InGaZnO4 [P2/m], Ga on Zn's site next to interstitial O, Ga and Zn ordered in rows, charge -1, on the O site with 2 Ga at 1.89 to 1.90 Å and 2 Zn at 1.99 to 2.34 Å, atom: Zn with 6 O at 1.99 to 2.25 Å, 2.0 Å from the defect
functional: DFT-r2SCAN
Bader charge of Zn (ground state): 1.37 e
change in the Bader charge of Zn (from the perfect crystal): 0.04 e

wurtzite ZnO [No. 186], lithium–vacancy defect pair (LiZn–VO), defect charge of -1
functional: DFT-r2SCAN
remark: the vacancy's electrons may be shared out unevenly
Bader charge of Zn (mean over 3 atoms 2.3 Å from the defect's centre): 0.87 e
Bader charge of O (mean over 3 atoms 2.4 Å from the defect's centre): -1.31 e
Bader charge of O (one atom 3.0 Å from the defect's centre): -1.27 e
Bader charge of Zn (one atom 3.3 Å from the defect's centre): 1.26 e
Bader charge of O (mean over 4 atoms 3.3 Å from the defect's centre): -1.27 e
Bader charge of Zn (mean over 2 atoms 3.7 Å from the defect's centre): 1.27 e